crystal, symmetry, case, method, remark, result
FePd2Pt, Fmmm, spins alternating (100) planes, r2SCAN, -, density of states within about 0.4 eV of the Fermi level 0.715 states/eV per atom; largest spin moment on one atom 3.540 μB
La2Ag3Cu3Al4, Amm2, -1.6% uniaxial strain along [010], r2SCAN, -, "density of states within about 0.4 eV of the Fermi level 0.418 states/eV per atom; energy relative to the unstrained cell 1.609 meV/atom; uniaxial stress, positive in tension -1.916 GPa"
Al13Os4, C2/m, +3.6% shear strain between [001] and [010], PBEsol, -, density of states within about 0.4 eV of the Fermi level 0.251 states/eV per atom; energy relative to the unstrained cell 5.757 meV/atom; shear stress 3.363 GPa
W5Mo2N7, P-6m2, -1% uniaxial strain along [0001], MS2, -, density of states within about 0.4 eV of the Fermi level 0.524 states/eV per atom
Ca3LaGe8, P-4m2, -, optB88-vdW, -, density of states within about 0.4 eV of the Fermi level 0.338 states/eV per atom
AlB7Sb8, P-6m2, -, LDA, -, density of states within about 0.4 eV of the Fermi level 0.317 states/eV per atom
TaW5N6, Pm, -, PBE, -, density of states within about 0.4 eV of the Fermi level 0.475 states/eV per atom
MoSnSe4, Imma, -, PBE, -, density of states within about 0.4 eV of the Fermi level 0.521 states/eV per atom
WTi3O8, P2/m, +2.25% shear strain between [010] and [001], PW91, doubtful, density of states within about 0.4 eV of the Fermi level 0.404 states/eV per atom
PtSb2, P31m, on the lattice of PtBi2, r²SCAN+rVV10, -, density of states within about 0.4 eV of the Fermi level 0.414 states/eV per atom
ScRh6C2Te2, Pm, -, PBE, -, density of states within about 0.4 eV of the Fermi level 0.591 states/eV per atom
GaMn, P4/mmm, on the lattice of NiMn, r²SCAN+rVV10, -, density of states within about 0.4 eV of the Fermi level 1.118 states/eV per atom; largest spin moment on one atom 2.497 μB
Li6SiWS8, P-42m, -, PBEsol, -, density of states within about 0.4 eV of the Fermi level 0.427 states/eV per atom
Zr10Ge7, P-31m, -, BLYP, -, density of states within about 0.4 eV of the Fermi level 0.583 states/eV per atom
Ni7Al2Ga2, P-6m2, -1% biaxial strain in the (0001) plane, PBE, -, "density of states within about 0.4 eV of the Fermi level 0.618 states/eV per atom; energy relative to the unstrained cell 3.000 meV/atom; mean in-plane stress, positive in tension -3.790 GPa"
B6NP2As3, P3m1, -, LDA, -, density of states within about 0.4 eV of the Fermi level 0.032 states/eV per atom
Pd3P, Pnma, -1.6% uniaxial strain along [010], PBEsol, -, "density of states within about 0.4 eV of the Fermi level 0.382 states/eV per atom; energy relative to the unstrained cell 1.638 meV/atom; uniaxial stress, positive in tension -2.046 GPa"
Ga5AlN5P, P3m1, -, PBEsol+D3(BJ), -, density of states within about 0.4 eV of the Fermi level 0.049 states/eV per atom
HfZrN2, P3m1, -, PBEsol, -, density of states within about 0.4 eV of the Fermi level 0.263 states/eV per atom
CsTe2O6, Fd-3m, -, LDA, -, density of states within about 0.4 eV of the Fermi level 0.066 states/eV per atom
Nb3Te4, P63/m, -, WC, -, density of states within about 0.4 eV of the Fermi level 0.450 states/eV per atom
Fe3Pt3PdNi5, Pm, -, PBE, -, density of states within about 0.4 eV of the Fermi level 0.938 states/eV per atom; spin polarisation near the Fermi level -54.07 %; largest spin moment on one atom 3.082 μB
Fe3CoPt4Ni4, Pmm2, -, WC, -, density of states within about 0.4 eV of the Fermi level 0.930 states/eV per atom; spin polarisation near the Fermi level -50.39 %; largest spin moment on one atom 3.069 μB
yavapaiite-type BaMoP2O8, -, -0.8% biaxial strain in the (001) plane, PBE, doubtful, density of states within about 0.4 eV of the Fermi level 0.236 states/eV per atom; spin polarisation near the Fermi level 99.78 %
ZrTi2SnS8, C2/m, -, PBE+D3(BJ), -, density of states within about 0.4 eV of the Fermi level 0.155 states/eV per atom
Ta2NbCN2, Pm, -, optB88-vdW, -, density of states within about 0.4 eV of the Fermi level 0.243 states/eV per atom
In3Al2GaSb3As3, Cm, -, r²SCAN+rVV10, -, density of states within about 0.4 eV of the Fermi level 0.057 states/eV per atom
Au2CuGe3, P-3m1, -, PW91, -, density of states within about 0.4 eV of the Fermi level 0.363 states/eV per atom
RhCo, Fd-3m, -, r2SCAN, -, density of states within about 0.4 eV of the Fermi level 1.043 states/eV per atom; spin polarisation near the Fermi level -54.17 %; largest spin moment on one atom 2.060 μB
VNbO4, Pmma, "+3% uniaxial strain along [010], other dimensions held", LDA, -, density of states within about 0.4 eV of the Fermi level 0.452 states/eV per atom; spin polarisation near the Fermi level 42.49 %; largest spin moment on one atom 1.417 μB
BaSnN3, Pm-3m, -, PBE, -, density of states within about 0.4 eV of the Fermi level 1.085 states/eV per atom
HfNb5N6, Cmmm, -, PBE, -, density of states within about 0.4 eV of the Fermi level 0.451 states/eV per atom